DFT results

Crystal, System, Functional, Remark, Isotropic ¹³⁹La hyperfine coupling a [MHz], Axial ¹³⁹La hyperfine coupling b (A∥ = a + 2b) [MHz]
A-type lanthanum sesquioxide, "hydrogen in an interstitial position next to a silicon-for-lanthanum substitution (H_i–Si_La), charge +1, spin 1/2, about C1 symmetry, nucleus: La with 7 O at 2.33 to 2.80 Å and 1 H at 2.79 Å, with the most spin", PBEsol on HSE06 geometries, "hardly checked against measurements for such a metal; this charge is never the stable one; probably depends on the cell's size; the orbital term is left out, and may be large; the isotropic part lacks core polarization", 62.6, 11.9